DFT results

monoclinic Tl2CuCdScTe4 in Cm
functional: derived from AMSET without the carriers' screening of phonons (r2SCAN's bands fitted to HSE06's, with spin-orbit coupling), and from the phonons' Boltzmann equation (r2SCAN)
figure of merit zT at 600 K and optimal hole doping, with κ_l scaled from its 300 K value: 1.07

Nb12SnGe3 in P-1
functional: r2SCAN
volume per atom: 18.0 A^3/atom